First-principles data

formula  symmetry  case  functional  IP [eV]
Hg3CdS4  I-42m  (110) surface, ending in Hg2S2 over HgCdS2, from the bulk band edges  hybrid DFT (HSE06)  6.33
(100)-oriented IrSiTe surface  P2₁/c, #14  top layer Te, then Ir, from the bulk band edges  DFT (r2SCAN)  5.29
BaZn2O3  Immm  (011) surface, ending in half a plane of Ba over O, from the bulk band edges  hybrid DFT (HSE06)  3.79
(100)-oriented LiInNb₃Cl₉ surface  P1̄, #2  top layer Li, then In, from the bulk band edges  hybrid DFT (HSE06)  5.13
(100)-oriented TeSe₂ surface  C2, #5  top layer Se, then Te, from the bulk band edges  hybrid DFT (HSE06)  5.35
(100)-oriented distrontium stannate surface  P4₂/ncm, #138  top layer half a plane of O, then O, from the bulk band edges  hybrid DFT (HSE06)  7.05
(011̄2)-oriented Zn₂FeAl₃O₈ surface  R3̄m, #166  top layer half a plane of Al₂O₄, then Zn, from the bulk band edges  hybrid DFT (HSE06)  7.42
Sr14Al8Ge3  R-3  (10-11) surface, ending in half a plane of Sr over Sr, from the bulk band edges  DFT (r2SCAN)  2.85
beta-SeO2  Pmc21  (110) surface, ending in O over SeO, from the bulk band edges  hybrid DFT (HSE06)  8.50
Ba3Si6O9N4  P3  (10-10) surface, ending in O over SiO, from the bulk band edges  DFT (r2SCAN)  6.19
(001)-oriented Ca₃IrO₆ surface  P2₁/c, #14  top layer O, then O and CaIr, from the bulk band edges  hybrid DFT (HSE06)  6.03
(110)-oriented BaLa₂PdO₅ surface  P4/mbm, #127  top layer half a plane of Ba₂O₂, then La, from the bulk band edges  hybrid DFT (HSE06)  4.27